Calculated properties

r2SCAN run on (111) cubic Ti2Ni surface (Fd-3m), terminated by 3 Ti, with Ni beneath finished: work function Φ = 3.20 eV
r2SCAN+rVV10 with HSE06 band edges run on cubic Sm3Au3Bi4 (I-43d), Au-site Ba (BaAu), under the most favorable growth conditions for the defect finished: formation energy in the +1 charge state with the Fermi level at the valence band maximum = 5.07 eV, formation energy in the 0 charge state with the Fermi level at the valence band maximum = 5.83 eV, formation energy in the -1 charge state with the Fermi level at the valence band maximum = 6.37 eV, formation energy in the -2 charge state with the Fermi level at the valence band maximum = 7.45 eV, formation energy in the -3 charge state with the Fermi level at the valence band maximum = 8.77 eV
r2SCAN run on (100) tetragonal Pd5SnSi surface (P4/mmm), Pd3Si-terminated, with Pd2Sn beneath finished: work function Φ = 4.87 eV
r2SCAN with HSE06 band edges run on tetragonal strontium molybdate, H at an interstitial site (H_{i}) finished: E(0/+) - E_VBM = 3.90 eV, E_CBM - E(0/+) = 1.34 eV, E(-/0) - E_VBM = 4.61 eV, E_CBM - E(-/0) = 0.64 eV